1. CuS3Sb (R-3, rhombohedral), temperature: 300: HSE06+D3 lattice thermal conductivity in its best direction at 300 K by the Boltzmann equation in HSE06 15.38 W/(m K), mean lattice thermal conductivity with one isotope of each element at 300 K by the Boltzmann equation in HSE06 11.17 W/(m K), share of the heat-carrying phonons' scattering that is by four-phonon collisions at 300 K by the Boltzmann equation in HSE06 9.7 %, free path beyond which half of the heat is carried at 300 K by the Boltzmann equation in HSE06 103.2 nm, lattice thermal conductivity along a at 300 K by the Boltzmann equation in HSE06 15.38 W/(m K), lattice thermal conductivity along b at 300 K by the Boltzmann equation in HSE06 15.38 W/(m K)